First-principles data

Compound & Case & Method & Distance from the Gd atom to its nearest neighbour, Si (charge +1) [Å] & Displacement of the Gd atom from the lattice site (charge +1) [Å] & Distance from the Gd atom to its nearest neighbour, Si (charge 0) [Å] & Displacement of the Gd atom from the lattice site (charge 0) [Å] & Distance from the Gd atom to its nearest neighbour, Si (charge -1) [Å] & Displacement of the Gd atom from the lattice site (charge -1) [Å] \\
\hline
zinc-blende GeSi & Gd on the Ge site & r2SCAN & 2.71 & 1.15 & 2.72 & 1.10 & 2.73 & 1.08 \\